1. quartz (SiO2) in P3_221, No. 154, Si-site Ge complexed with O-site F (Ge_Si–F_O), charge 0, C1 symmetry, atom: the defect's F, with 1 Si as neighbours: r²SCAN single-atom (Einstein) wavenumber (stiffest axis, with all other atoms held) 732 cm-1, single-atom (Einstein) wavenumber (middle axis, with all other atoms held) 239 cm-1, single-atom (Einstein) wavenumber (softest axis, with all other atoms held) 222 cm-1
2. Si, Sb on a lattice site complexed with S on a lattice site (Sb_Si–S_Si), charge 0, C3v symmetry, atom: the defect's S, with 3 Si as neighbours: HSE06 at r2SCAN's lattice single-atom (Einstein) wavenumber (stiffest axis, with all other atoms held, 64-site cell) 271 cm-1